Computed values

| Compound | Space group | System | Method | Remark | Result |
|---|---|---|---|---|---|
| cementite-type Pd<sub>3</sub>P | - | - | PBE | - | density of states N(E) averaged over approximately E<sub>F</sub> ± 0.4 eV 0.381 states/eV per atom |
| trigonal Al<sub>3</sub>NiSc<sub>2</sub> | P-3m1, trigonal | - | rSCAN | - | density of states N(E) averaged over approximately E<sub>F</sub> ± 0.4 eV 0.344 states/eV per atom |
| rhombohedral In<sub>2</sub>TeP | R-3m, rhombohedral | Se<sub>P</sub>, 1 of 7 replaced | PBE | - | density of states N(E) averaged over approximately E<sub>F</sub> ± 0.4 eV 0.254 states/eV per atom |
| cubic gadolinium(II) oxide | F-43m, cubic | La<sub>Gd</sub>, 1 of 16 replaced | PBEsol | - | density of states N(E) averaged over approximately E<sub>F</sub> ± 0.4 eV 1.821 states/eV per atom; DOS spin polarization near E<sub>F</sub> -62.80 %; net spin magnetization integrated over the cell 113.4 Bohr magnetons; largest local magnetic moment (spin contribution) 6.800 Bohr magnetons |
| trigonal Pd<sub>2</sub>Pt | P-3m1, trigonal | - | PBE | doubtful | density of states N(E) averaged over approximately E<sub>F</sub> ± 0.4 eV 1.539 states/eV per atom |
| MnZnS2 | P4/mmm | - | r2SCAN | - | density of states N(E) averaged over approximately E<sub>F</sub> ± 0.4 eV 0.189 states/eV per atom; DOS spin polarization near E<sub>F</sub> 19.30 %; largest local magnetic moment (spin contribution) 4.133 Bohr magnetons |
| cubic NbTa<sub>3</sub> | Fm-3m, cubic | W<sub>Ta</sub> (next to 4 Nb and 4 Ta), 1 of 24 replaced | SCAN | - | density of states N(E) averaged over approximately E<sub>F</sub> ± 0.4 eV 1.250 states/eV per atom |
| shandite-type Sn<sub>2</sub>Ni<sub>3</sub>S<sub>2</sub> | - | As<sub>Sn</sub> (8-fold site), As doping level: 25% | PBEsol | - | density of states N(E) averaged over approximately E<sub>F</sub> ± 0.4 eV 0.466 states/eV per atom |